Computed values

With HSE06, we obtain for interstitial Na in YAG (Y3Al5O12) (Ia-3d) (remark: a lower state may be missing; the carriers may be the host's own; this method missed its lab check on levels) an emission linewidth at 300 K for hole capture by the 0 charge state of 0.66 eV.